First-principles data

Formula  Symmetry  Case  Theory  Result
MgZnO2  R3m  +1.5% uniaxial strain along [11-20]  PBEsol  volume 11.9 Å3/atom
SrCAs2  R-3m  -  GLLB-SC  reciprocal of the direction-averaged inverse hole effective mass 0.307 m_0
rock-salt NaH  -  -  LDA  computed direct band gap 4.375 eV
TiTaW2  Cmm2  -  rev-vdW-DF2  N(E) within ~0.2 eV of EF 1.133 states/eV per atom; mean Fermi speed 3.640 10⁵ m/s